Computed values

Compound	Symmetry	Case	Method	Remark	Result
wurtzite ZnSe	-	substitutional Sb impurity at the Se site (Sb(Se)), +0.75% (0001) epitaxial strain, dopant fraction 1/18	DFT-PBEsol	doubtful: the moment doesn't fit the electron count, so bands are partly filled on this k-mesh	total magnetization of the cell 0.727 μ_B; largest single-site spin moment (m_max) 0.134 μ_B
LiHS	Pmc21	neutral H vacancy (site 2 of 2), 24-atom cell	DFT-PBEsol	-	total magnetization of the cell 1 μ_B; largest single-site spin moment (m_max) 0.166 μ_B
SmSI-type HfNCl	-	neutral F interstitial (F(i)), 24-site supercell	PBE+D3(BJ)	-	total magnetization of the cell 0.969 μ_B; largest single-site spin moment (m_max) 0.331 μ_B
Ba2FeNbO6	P4/mmm	neutral vacancy on the Ba sublattice (V(Ba)), 30-site supercell	HSEsol	not the ground state	total magnetization of the cell 13 μ_B; largest single-site spin moment (m_max) 3.689 μ_B
GaAl3N4	P-43m	neutral H interstitial, 32-atom cell	DFT (LDA)	doubtful	total magnetization of the cell 0.173 μ_B; largest single-site spin moment (m_max) 0.011 μ_B
rock-salt BaTe	-	substitutional Bi impurity at the Te site (Bi(Te)), site fraction 1/16	revPBE	-	total magnetization of the cell 1 μ_B; largest single-site spin moment (m_max) 0.546 μ_B
MgMn3F8	Immm	neutral vacancy on the F sublattice (V(F)) (site 3 of 3), 24-site supercell	DFT-PBE	doubtful	total magnetization of the cell 10.95 μ_B
RbLuOS	R3m	neutral Lu vacancy, 28-atom cell	r2SCAN+rVV10	-	total magnetization of the cell 1.049 μ_B; largest single-site spin moment (m_max) 0.342 μ_B
zinc-blende AlP	-	neutral native Al interstitial (Al(i)), 32-site supercell	DFT (r2SCAN)	doubtful: the moment doesn't fit the electron count, so bands are partly filled on this k-mesh	total magnetization of the cell 0.778 μ_B; largest single-site spin moment (m_max) 0.014 μ_B
ZnSiN2	R3m	C substituting for N (next to 1 Si), under -1.2% of biaxial strain in the (0001) plane (on the ordered crystal's own axes), 1 in 14	DFT-PBEsol	-	total magnetization of the cell 0.908 μ_B; largest single-site spin moment (m_max) 0.181 μ_B
AlB3N4	Pm	neutral vacancy on the Al sublattice (V(Al)), 32-site supercell	DFT (LDA)	doubtful: the moment doesn't fit the electron count, so bands are partly filled on this k-mesh	total magnetization of the cell 0.693 μ_B; largest single-site spin moment (m_max) 0.111 μ_B
Ga2AlN3	Cm	substitutional C impurity at the N site (C(N)) (site 4 of 6), dopant: C, 8.33%	DFT-PBEsol	doubtful	total magnetization of the cell 0.122 μ_B; largest single-site spin moment (m_max) 0.033 μ_B